Mg$_{i}$ diffusion in zinc blende BAs (doubly positive) was studied in RPA+ on HSE06's orbitals (remark: this method missed its lab check), where its energy barrier for migration in three dimensions equals 2.10 eV.
Pb$_{Bi}$ in Rb$_2$Bi$_2$(SeO$_3$)$_3$F$_2$ (Cm, No. 8) (Wyck. 2a, frac. coords. 0.71 0 0.18) was studied in hybrid DFT (HSE06), where its (+/−) level relative to the valence band maximum equals 1.01 eV and its (+/−) level's depth below the conduction band minimum equals 3.52 eV.